Simulation summary

- SiGe3O8 (C2): DFT-PBEsol (remark: doubtful: it includes the strain energy of another functional's geometry) enthalpy of mixing ΔH_mix from the P41212 end members GeO2 and SiO2 7.975 meV/atom
- Ni4FeRu3 (R-3m): PW91 DOS near EF (about ±0.4 eV) 1.413 states/eV per atom, degree of spin polarisation around EF -13.82 %, largest atomic spin magnetic moment 2.740 μB
- GaB5N5As (P1): hybrid DFT (HSE06) computed band gap Eg 0.00 eV
- Sb2Se2Te (R3m, #160), 2D sheet, thickness of 2 layers: r²SCAN+D3(BJ) ⟨dNN⟩ 2.904 angstrom, vertical distance between the top and bottom atoms 16.84 angstrom, avg. interlayer spacing 9.899 angstrom
- Sc2Ge2Te5 (P-3m1, #164), neutral Ge monovacancy (V_Ge), vs. pure elements, 36 atoms/cell: rVV10 (remark: doubtful: it includes the strain energy of another functional's geometry) defect formation enthalpy ΔHf 0.16 eV
- FeSi-type BeAu: DFT (r2SCAN) (remark: doubtful) DOS near EF (about ±0.4 eV) 0.206 states/eV per atom
- Pd4Se(001) surface (P-421c, #114), 5.6 Å thick film: r²SCAN+rVV10 (remark: doubtful: it includes the strain energy of another functional's geometry) surface energy per unit area 1.38 J/m²
- PtMn3 (P63/mmc, #194): MACE-MPA-0 (machine-learned potential) formation energy from the elements -0.19 eV atom⁻¹
- FeNi(11-20) surface (R-3m, #166), 4.9 Å thick film: DFT-PBE (remark: doubtful: it includes the strain energy of another functional's geometry) surface energy per unit area 2.62 J/m²
- W2Ag (Fmmm): DFT (LDA) DOS near EF (about ±0.2 eV) 0.670 states/eV per atom, ⟨vF⟩ 5.379 10⁵ m/s
- TaZr(010) surface (Cmmm, #65), 9.5 Å thick film: r²SCAN+D3(BJ)-ATM+SOC WF 3.99 eV
- antifluorite K2Se(111) surface, 12.9 Å thick film: PBE+D3 ionization potential (IP) 3.35 eV
- TaLaMg2O6(11-20) surface (R-3, #148), 5.6 Å thick film: DFT-PBEsol surface energy per unit area 0.97 J/m²
- wurtzite CdS (P63mc, #186), neutral S monovacancy (V_S), 36-atom simulation cell: DFT-PBEsol computed largest energy gap near the Fermi level 1.605 eV, computed HOMO-LUMO energy gap ΔEHL 1.605 eV; vs measured: undoped CdS (greenockite, P63mc): band gap = 2.4 eV
- CoNiGeSi3 (R3m), (11-20) surface, 7.6 Å film: DFT (r2SCAN) ⟨dNN⟩ 2.319 angstrom, slab thickness between the outermost nuclei 6.078 angstrom, shortest nearest-neighbor distance 2.287 angstrom
- WMo3Te3S2Se3 (Pm): r²SCAN+rVV10 formation energy from the elements -0.59 eV atom⁻¹
- B1 LiCl(001) surface, 5.1 Å thick film: revTPSS CBM depth below vacuum 1.05 eV
- 2H-GaSb(10-10) surface, 7.6 Å thick film: PET-OMat-S+D3(BJ) (machine-learned potential) surface energy per unit area 0.59 J/m²
- TiHfO4 (Pmma, #51): PBEsol0 computed largest energy gap near the Fermi level 4.302 eV, computed HOMO-LUMO energy gap ΔEHL 4.302 eV; vs measured: TiHfO4 (orthorhombic, Pbcn): optical gap = 3.42 eV (film, as deposited, indirect allowed transition, XPS Hf:Ti 0.48:0.52, optical absorption)
- MgCuAl2, (001) film, about 14 Å thick: DFT-PBE DOS near EF (about ±0.2 eV) 0.357 states/eV per atom
- Cr2PAs(100) surface (Pmn21, #31), 6.2 Å thick film: DFT-PBE (remark: doubtful) DOS near EF (about ±0.2 eV) 1.140 states/eV per atom
- orthorhombic Mo2C(001) surface, 5.2 Å thick film: DFT-PBE (remark: doubtful: it includes the strain energy of another functional's geometry) surface energy per unit area 3.29 J/m²
- C54 TiSi2 (Fddd): DFT-PBE DOS near EF (about ±0.2 eV) 0.362 states/eV per atom
- TiHfGe2(010) surface (Amm2, #38), 7.6 Å thick film: vdW-DF2 (remark: doubtful: it includes the strain energy of another functional's geometry) surface energy per unit area 1.10 J/m²
- Zn2CdTe3(100) surface (I-4m2, #119), 11.0 Å thick film: DFT-PBEsol CBM depth below vacuum 3.66 eV
- rhombohedral BiAlO3 (R3c), Sn substituting for Al, 12.5% Sn: DFT-PBEsol lattice parameter a 5.421 angstrom, c 13.39 angstrom, mean dopant–neighbour distance over the 6 closest atoms 2.039 angstrom, volume change per atom 3.282 %
- Mg2SnS3 (Immm): DFT-PBE computed band gap Eg 0.91 eV
- Zn4S3Se(11-20) surface (P3m1, #156), 5.7 Å thick film: HSE06@PBE computed band gap Eg 3.84 eV
- WMoScCsO8 (P3m1, #156): RPBE formation energy from the elements -2.48 eV atom⁻¹
- NiCoSi4(11-20) surface (R-3m, #166), 7.6 Å thick film: DFT-PBE surface energy per unit area 1.47 J/m²
- Ge3Si3N8 (C2, #5), neutral Ge monovacancy (V_Ge) (site 1 of 2), 28-atom simulation cell: DFT-PBEsol total spin magnetic moment of the cell 4 μB, largest atomic spin magnetic moment 0.438 μB
- MgCuO3 (R-3), (0001) surface, 18.2 Å film: DFT-PBE surface energy per unit area 0.70 J/m²